r2SCAN-D4//ωB97X-D3(BJ) run on reactant complex of the gas-phase ligand exchange Ni(tmeda)Cl2 + SiH3N(CH3)2 → Ni(N(CH3)2)(tmeda)Cl + SiH3Cl, triplet; tmeda: tetramethylethylenediamine (remark: not checked against measurements) finished: enthalpy relative to the separated reactants at 298 K = -35.0 kJ mol⁻¹
hybrid DFT (HSE06) run on wurtzite ZnO (space group P63mc, #186), defect pair of an Ag dopant on a Zn site and a N dopant on an O site (AgZn–NO), charge +2, spin 1, about Cs symmetry, nucleus: O with 4 Zn at 1.90 to 2.01 Å, 2.86 Å from the atom with the most spin, mean of 2 alike finished: oxygen-17 hyperfine interaction tensor eigenvalue closest to zero = -2.48 MHz, intermediate-magnitude principal value of the ¹⁷O hyperfine tensor = -2.98 MHz, oxygen-17 hyperfine interaction tensor eigenvalue farthest from zero = -7.68 MHz, core-polarization contribution to the ¹⁷O isotropic hyperfine coupling constant = 1.28 MHz
HSE06-D3(BJ) run on amorphous SiO2 with 4.1 OH per nm², band of the antisymmetric Si-O stretch of OH bonded to Si (mixed with the bend of OH bonded to Si; Si-O stretch of OH bonded to Si; one mode per cell), 1.5 nm² cell (remark: one small patch, and a learned potential made the glass) finished: mean bond length ⟨r⟩ of the stretching bonds = 1.602 Å
LC-ωPBE-D3(BJ)/SMD//B3LYP-D4 with no outer waters and a literature proton hydration energy run on conversion of [As(C3H2O4)(OH)4]⁻ into [AsO2(C3H2O4)(OH)]²⁻ + H2O + H⁺ in aqueous solution, ligand, in any protonation state: malonate (remark: the same calculation in ωB97M-V/SMD missed its lab check; the method's mean absolute error on like measurements is 4.1 log units) finished: pK_a at 25 °C = 7.8
DFT (r2SCAN) run on AlSb (space group F-43m), Ge on Al's site at the Sb core of the 30° Shockley partial, Burgers vector 1/6⟨112⟩, line along ⟨110⟩, glide plane (111), core structure: glide set, with its core atoms paired along the line, one defect per 17.5 Å of line (remark: this method missed its lab check in Si; the core shifts or is rebuilt, so it depends on the defects' spacing) finished: defect–dislocation interaction energy at defect charge q = 0, with attraction counted as positive = 0.19 eV
harmonic transition-state theory on r2SCAN+rVV10//rev-vdW-DF2 run on the reaction Si2H6* → 2 SiH3* on Co/Si-terminated CoSi(100) precovered with 1.9 (Cp) per nm², 1.56 nm² cell (remark: the same calculation in rev-vdW-DF2 missed its lab check on clean surfaces' barriers; it may split as it lands; the slab's lower magnetic state isn't used) finished: log₁₀ of the forward rate constant kf (s⁻¹) at 200 °C = 6.2, log₁₀ of the forward rate constant kf (s⁻¹) at 300 °C = 7.3, log₁₀ of the forward rate constant kf (s⁻¹) at 400 °C = 8.1
DFT (r2SCAN) run on cubic AlPd (space group P213, #198), palladium–aluminum divacancy (remark: not checked against measurements; the path runs obliquely to this direction) finished: ΔVm = -0.2 Å^3, Vineyard prefactor = 18 THz, absolute value of the saddle-point imaginary phonon frequency = 2.9 THz
binary-encounter-Bethe (BEB) theory on G0W0 levels//ωB97X-D3(BJ) run on gaseous HfCp(OH)2, name: (cyclopentadienyl)dihydroxohafnium (remark: not checked against measurements) finished: total electron-impact ionization cross section at 50 eV = 20.6 Å², total electron-impact ionization cross section at 70 eV = 21.7 Å², total electron-impact ionization cross section at 100 eV = 21.0 Å², total electron-impact ionization cross section at 200 eV = 16.8 Å², total electron-impact ionization cross section at 500 eV = 9.90 Å², total electron-impact ionization cross section at 1000 eV = 6.02 Å²
DFT (r2SCAN) run on 2H-MoS2, defect pair of a C dopant on a S site and a Ti dopant on a Mo site (CS–TiMo), 2H polytype, at the measured lattice, charge 0, atom: C with 2 Mo at 1.99 to 2.00 Å, 1 S at 2.01 Å and 1 Ti at 2.05 Å, part of the defect finished: net Bader charge on C in the ground state = -0.89 e
PBEsol ΔSCF on r2SCAN geometries run on rock-salt MgO, defect pair of a Li dopant on a Mg site and a Ti dopant on a Mg site (LiMg–TiMg), charge +1, atom: Ti with 6 O at 1.93 to 2.06 Å, part of the defect (remark: such values missed their lab check, which had only other elements) finished: ΔEB(Ti 2p) relative to Ti_Mg (q = +2) = -0.46 eV
DD-RSH-CAM run on c-BN, Rh dopant on a B site (RhB) finished: nearest-neighbor Rh-N distance (charge state +2) = 1.81 Å, rhodium displacement from the lattice site in the +2 charge state = 0.03 Å, nearest-neighbor Rh-N distance (charge state +1) = 1.84 Å, rhodium displacement from the lattice site in the +1 charge state = 0.09 Å, nearest-neighbor Rh-N distance (charge state 0) = 1.86 Å, rhodium displacement from the lattice site in the 0 charge state = 0.01 Å
HSE06 on r2SCAN geometries run on a-In-Zn-O (cation ratio In:Zn = 1:2), Zn atom (bonded to 4 O; 4.00 Å from the defect) at interstitial H (charge -1; as H on metal; nearest metals Zn at 1.6 Å, In at 2.2 Å, Zn at 2.4 Å, Zn at 3.1 Å and In at 3.3 Å) (remark: such values missed their lab check; a learned potential made the glass; usually not the lowest form at this charge) finished: ⁶⁷Zn quadrupole coupling C_Q (eQV_zz/h) = -15.1 MHz
DFT-PBEsol run on isolated Pd adatom at a close-packed step edge of Al(100) (remark: the same calculation in r2SCAN+rVV10 missed its lab check on metal adatoms) finished: adatom binding energy at the foot of the step, relative to the free atom (negative if bound) = -5.643 eV
DD-r2SCAN run on zinc-blende GaAs, defect pair of a B dopant on a Ga site and a vacancy on the As sublattice (BGa–VAs), total magnetic moment 0 μB for q = +1 and 1 μB for q = 0, metastable configuration at q = 0 finished: ΔQ in the one-dimensional configuration coordinate diagram (+1/0) = 1.56 amu^½ Å, maximum ionic displacement between the +1 and 0 charge states = 0.19 Å
binary-encounter-Bethe (BEB) theory on G0W0 levels//ωB97X-D3(BJ) run on gaseous Sn(iPr)(NMe2), name: (dimethylamido)(isopropyl)tin (remark: not checked against measurements) finished: total electron-impact ionization cross section at 50 eV = 22.0 Å², total electron-impact ionization cross section at 70 eV = 22.7 Å², total electron-impact ionization cross section at 100 eV = 21.6 Å², total electron-impact ionization cross section at 200 eV = 16.6 Å², total electron-impact ionization cross section at 500 eV = 9.52 Å², total electron-impact ionization cross section at 1000 eV = 5.71 Å²
optB88-vdW//rev-vdW-DF2 run on reaction RhO(EtCp)* → Rh(EtCp)* + O* on Rh(100) (remark: the same calculation in rev-vdW-DF2 missed its lab check; a bond is so stretched that an adsorbate may be little more than its pieces) finished: Ea from the adsorbed reactant = 0.36 eV